Calculated properties

[DFT (r2SCAN)] tetragonal CaY2Ru (space group P4/mmm): resistivity from phonons at 300 K (in the basal plane) = 14.63 μΩ cm, resistivity from phonons at 300 K (along c) = 9.944 μΩ cm, electron-phonon coupling constant λ = 0.120, electrons' mean free path at 300 K = 18.05 nm
[r2SCAN+D3(BJ)] HfSnS4 (space group P2/m): density = 5.146 g/cm³, mean distance to the nearest neighbour = 2.544 Å, mean distance from Hf to its 6 nearest neighbours = 2.555 Å, mean distance from Sn to its 6 nearest neighbours = 2.569 Å
[r2SCANh] tetragonal ordered Mg0.2Hg0.8S0.6Te0.4 (space group I-4m2): theoretical band gap = 0.6 eV
[B3PW91] KMgBiCl6 (space group P312): theoretical band gap = 5.3 eV
[DFT (r2SCAN)] trigonal Mg2PbS3 (space group P-3m1): mean electron mass = 0.42 m_e
[rVV10] cubic Sn6SiO8 (space group F-43m) (remark: doubtful): hole mass (harmonic mean over directions) = 1.567 m_e
[B1WC] trigonal BaSr2As2 (space group P-3m1): theoretical smallest direct gap = 2.278 eV
[DFT (PBEsol)] monoclinic In2NbVO8 (space group P2): static permittivity = 25